Computed values

r2SCAN+rVV10 predicts that Zr2CdTe in Fm-3m has a fraction of incident solar radiation absorbed by a flat surface of 28 %, a localised surface plasmon Q factor (−ε_1/ε_2) for 633 nm light of 1.13, a reflectance at 633 nm of 75 %, a T_vis (daylight, 10 nm thick film) of 30 % and a variation of reflectance R with polarisation at 633 nm of 0 points.

r2SCAN+rVV10 predicts that Ca3PtO4 in C2/m has a theoretical smallest direct band-gap energy E_g,dir of 1.91 eV.

r2SCAN gives CaHF (calcium hydride fluoride) in F-43m a static ε_r of 8.1.

r2SCAN predicts that NbMoSn in Cmcm has a heat of formation of 0.04 eV/atom.

r2SCAN+rVV10 gives Rb2HgTe2 in Cmc21 a frequency of the lowest Γ-point optical mode of 31 1/cm and a maximum zone-center phonon frequency with LO-TO splitting of 126 1/cm.

r2SCAN predicts that ScTa3N6 in R-3 has a heat of formation of -1.40 eV/atom.

r2SCAN+rVV10, averaged at 300 K predicts that AgCrTiS4 in P2/m has a direction-averaged hole mass of 0.31 m₀.

r2SCAN gives RuOsBeO in P3m1 (wavelength: 633, thickness: 10) a CIELAB yellow-blue coordinate b* of -7, a CIELAB chroma C*_ab of 7, a fraction of incident solar radiation absorbed by a flat surface of 38 %, a T_vis (daylight, 10 nm thick film) of 15 %, a spectral bandwidth of optical hyperbolicity of 0.02 eV and a variation of reflectance R with polarisation at 633 nm of 1 points.

PBEsol gives LiCoGe in P4/nmm a resistivity ρ at 300 K of 19.8 micro-ohm cm.

derived from a calculation of effective masses (r2SCAN on HSE06+D3's structure, without spin-orbit coupling) gives SbSCl (antimony sulfochloride) in Pnma a limited m*_DOS for electrons (r2SCAN) of 1.21 m₀.

r2SCAN gives MgAlSi in Pnma a ρ_calc of 2.51 g/cc, an energy relative to competing phases of 77 meV per atom, a cohesive energy of the solid of 3.35 eV/atom and a density of states at the Fermi energy of 0.24 per eV per atom.

r2SCAN gives Ta2Nb in I4/mmm an average volume per atom of 18.0 A^3/atom.

HSE06 gives Na3AuO in Pm-3m a theoretical smallest direct band-gap energy E_g,dir of 1.80 eV, a ρ_calc of 4.88 g/cc and an energy relative to competing phases of 51 meV per atom.

anisotropic Eliashberg theory in PBEsol predicts that LuRh3B2 in P6/mmm has a superconducting critical temperature T_c (anisotropic Migdal–Eliashberg) of 5.2 K.

HSE06 predicts that thortveitite-type indium disilicate has a theoretical electronic band gap of 4.77 eV.

evGW0 gives CuSi2P3 in Cc a theoretical electronic band gap of 0.88 eV.

r2SCAN predicts that Ca2Pt2Ge in Immm has an average volume per atom of 21.0 A^3/atom.

r2SCAN predicts that NiSb3 in Im-3 has a heat of formation of -0.13 eV/atom.

r2SCAN, from the optical spectrum predicts that LuNiSi2 in Cmcm has a Drude plasma frequency of 4.95 eV.

r2SCAN+rVV10 gives Cs2NaBiBr6 in I4/m a lowest optical phonon frequency of 22 1/cm and a highest phonon frequency of 202 1/cm.

r2SCAN gives VO(PO4) (vanadyl phosphate) in Pnma a high-frequency dielectric constant ε_∞ of 3.52, a frequency of the lowest Γ-point optical mode of -20 1/cm and a maximum zone-center phonon frequency with LO-TO splitting of 1205 1/cm.

r2SCAN+rVV10 gives LiSbSe2 in C2/c a heat of formation of -0.72 eV/atom.

PBEsol gives CaZrTa2N4 in P-3m1 (wavelength: 633, thickness: 10) a reflectance at 633 nm of 52 %, a localised surface plasmon Q factor (−ε_1/ε_2) for 633 nm light of 0.00, a lightness in CIE L*a*b* colour space of 77, a CIELAB red–green component of -3, a CIELAB yellow-blue coordinate b* of 7 and a CIELAB chroma C*_ab of 7.

r2SCAN predicts that Pd6PbSe2 in I4mm has a heat of formation of -0.27 eV/atom.